CuAuF₅ (space group C2/c), O substituting for F (next to 1 Au), 1 in 20; rVV10; net spin moment of the cell: 5 μB; largest spin moment on one atom: 0.800 μB
IrS₂O₈ (space group C2/m), F substituting for O (site 1 of 3), 1 in 24; rVV10; net spin moment of the cell: 2 μB; largest spin moment on one atom: 0.428 μB
BaSrSn2O4 (space group Pmm2); hybrid DFT (HSE06); density: 4.728 g/cm³; mean distance to the nearest neighbour: 2.127 Å; lattice constant a: 3.879 Å; lattice constant b: 6.266 Å; lattice constant c: 7.607 Å; mean distance from Sr to its 6 nearest neighbours: 2.601 Å
GaAl₄PAs₄ (space group Imm2); hybrid DFT (HSE06); volume: 22.4 Å³/atom
VSnS₄ (space group C2/m), nanosheet, 2 layers; HISS (remark: doubtful: the cells may be in different spin or electronic states, so their differences needn't come from the stated change); largest spin moment on one atom: 1.113 μB
SiBiTe₃, neutral missing Si atom in a sheet, 30-atom cell; DFT (r2SCAN); work function: 5.45 eV
BaCaZnBi₂ (space group Cmc2₁), (100) facet, 9.5 Å film; DFT-LDA (remark: doubtful: it includes the strain energy of another functional's geometry); surface energy: 0.78 J/m2
Ba₃O₂ (space group I4₁md), (110) facet, 5.5 Å film; TM; theoretical band gap: 0.00 eV
Pt₃Pd₂, slab cut parallel to the (110) plane, about 8 Å thick ({100} on the underlying cubic axes), with Ni for the outermost Pd; HISS (remark: doubtful); work function: 5.11 eV
Ir₃Co (space group Imm2), Au substituting for Co, 1 in 9; PET-OMat-S (machine-learned potential); substitution energy: 1.24 eV
Ga₂Te₃Se₂ (space group C2/m); r2SCAN+D4 (remark: doubtful: the cell and its end members may not have kept one structure); energy of mixing from Ga2Se5 and Ga2Te5 in the C2/m structure: 2.068 meV/atom
Hf₆NiSe₂ (space group P6̄2m); PET-OMat-S (machine-learned potential); elastic constant C44: 76.63 GPa; Poisson's ratio (Hill average): 0.277; longitudinal speed of sound in a polycrystal: 4.028 km/s; transverse speed of sound in a polycrystal: 2.237 km/s; elastic Debye temperature: 278.0 K
Ru₂RhAl₃ (space group P3̄m1), (101̄0) facet, 10.9 Å film; WC (remark: doubtful: it includes the strain energy of another functional's geometry); surface energy: 3.00 J/m2
MgY₂F₈ (space group C2/m), (001) facet, 12.9 Å film; mBEEF; ionization energy: 8.55 eV
L12 MnPt3 (space group Pm-3m), Mg substituting for Pt, 1 in 24; DFT (PBEsol); lattice constant a: 3.875 Å; mean distance from the doped site to its 12 nearest neighbours: 2.739 Å; change in volume per atom: 0.167 %
Zr₂VTe₆, nanosheet; TM; work function: 4.93 eV